Computed values

the study of doping limits (r2SCAN+rVV10, against HSE06's band edges) run on BaSrHgTe3 (Pnma) finished: p-type doping limit above the VBM = -0.08 eV, E_C − E_F at the n-type doping limit = 0.53 eV
r²SCAN run on Si: the Si(001) surface with 1 Cl, 1 P and 4 H added, structure b8e4c5 finished: E − E_start = -5.27 eV